formula  symmetry  system  theory  remark  result
HfNbAs  P4/nmm  -  r2SCAN  -  heat of formation -0.8 eV per atom
CdHg2ZnTe4  P-4m2  -2% biaxial strain in the (110) plane  HSE06  -  lattice strain Δd/d0 of the (110) planes 2.464 %
YIn2AlN4  Cmmm  -  PBEsol  -  compression modulus 188 GPa
RbCu4S3  P4/mmm  -  r2SCAN  doubtful: the average over energy may be far from the value at the Fermi level itself, and can even change the other way  average DOS within approximately ±0.2 eV of the Fermi level 0.521 states/eV per atom
Sc₂ZrNbGe₂  P4̄m2  -  PBEsol  -  compression modulus 107 GPa
NbIr₃  P6₃/mmc  -  AM05  -  calculated energy band gap 0.0 eV
Zr₂Zn₃In  Pmm2  -  HSE06  -  calculated energy band gap 0.0 eV
HfTi₂Pt₄P₄  I4̄2m  -  LDA  doubtful: it includes the strain energy of another functional's geometry  heat of formation -0.8 eV per atom